amorphous In-Ga-Zn-O (In:Ga:Zn = 1:1:2), O atom (neighbours Ga at 1.82 Å (which has 4 O), Ga at 1.86 Å (3 O), Zn at 1.97 Å (4 O); 3.42 Å from the defect) at an O vacancy holding one H (charge 0; as H on metal; the missing O was bonded to 2 Ga and 1 Zn; nearest metals Ga at 1.9 Å, Zn at 2.5 Å, Ga at 2.7 Å, Zn at 3.1 Å and Zn at 3.2 Å) by r2SCAN (remark: not checked against measurements; a learned potential made the glass; this form is never the stable one in HSE06) → ¹⁷O isotropic hyperfine coupling constant -69.7 MHz, ¹⁷O hyperfine coupling A_xx (smallest-magnitude principal value) -57.0 MHz, oxygen-17 principal hyperfine parameter A of intermediate magnitude -57.4 MHz, largest-magnitude ¹⁷O A-tensor principal component -94.8 MHz
amorphous In-Ga-Zn-O (In:Ga:Zn = 5:1:3), O atom (neighbours Ga at 1.90 Å (which has 4 O), Zn at 1.99 Å (4 O), Zn at 2.14 Å (3 O), In at 2.19 Å (5 O); 3.0 Å from the defect) at an O vacancy (charge +1; the missing O was bonded to 2 In and 2 Zn; nearest metals Zn at 2.0 Å, Zn at 2.0 Å, In at 2.5 Å, In at 2.7 Å and Zn at 2.8 Å) by LAK on r2SCAN geometries (remark: not checked against measurements; a learned potential made the glass; it may ionize in a larger cell; this form is never the stable one in HSE06) → ¹⁷O isotropic hyperfine coupling constant -77.5 MHz, ¹⁷O hyperfine coupling A_xx (smallest-magnitude principal value) -70.1 MHz, oxygen-17 principal hyperfine parameter A of intermediate magnitude -70.4 MHz, largest-magnitude ¹⁷O A-tensor principal component -92.0 MHz
amorphous InZnO_x (In/Zn = 2/1), O atom (neighbours Zn at 1.94 Å (which has 4 O), In at 2.14 Å (6 O), In at 2.23 Å (6 O), In at 2.38 Å (4 O); 2.79 Å from the defect) at an O vacancy (charge +1; the missing O was bonded to 3 In; nearest metals In at 1.8 Å, In at 2.3 Å, In at 3.4 Å, In at 3.6 Å and In at 3.7 Å) by LAK on r2SCAN geometries (remark: not checked against measurements; a learned potential made the glass; it may ionize in a larger cell; this form is never the stable one in HSE06) → ¹⁷O isotropic hyperfine coupling constant -65.3 MHz, ¹⁷O hyperfine coupling A_xx (smallest-magnitude principal value) -56.1 MHz, oxygen-17 principal hyperfine parameter A of intermediate magnitude -56.4 MHz, largest-magnitude ¹⁷O A-tensor principal component -83.4 MHz
amorphous In-Ga oxide (In:Ga = 1:1), O atom (neighbours In at 2.10 Å (which has 7 O), In at 2.10 Å (5 O), In at 2.17 Å (4 O), In at 2.28 Å (7 O); 2.95 Å from the defect) at an O vacancy (charge +1; the missing O was bonded to 3 In and 1 Ga; nearest metals Ga at 2.1 Å, In at 2.1 Å, In at 2.3 Å, In at 2.5 Å and Ga at 3.3 Å) by HSE06 on r2SCAN geometries (remark: not checked against measurements; a learned potential made the glass; this form is never the stable one in HSE06) → ¹⁷O isotropic hyperfine coupling constant -72.5 MHz, ¹⁷O hyperfine coupling A_xx (smallest-magnitude principal value) -61.1 MHz, oxygen-17 principal hyperfine parameter A of intermediate magnitude -61.7 MHz, largest-magnitude ¹⁷O A-tensor principal component -94.7 MHz